At the r2SCAN+rVV10 level, iron thioindate (FeIn2S4) in I-42m (at 300 K) shows a wavenumber below which modes carry 50% of the heat in a polycrystal with 100 nm grains of 51 cm-1 and a wavenumber below which modes carry 90% of the heat in a polycrystal with 100 nm grains of 86 cm-1.
According to DFT (r2SCAN), lithium indium tungstate (LiInW2O8) in C2/c (at 600 K) has a wavenumber below which modes carry 50% of the heat in a polycrystal with 100 nm grains of 64 cm-1 and a wavenumber below which modes carry 90% of the heat in a polycrystal with 100 nm grains of 686 cm-1.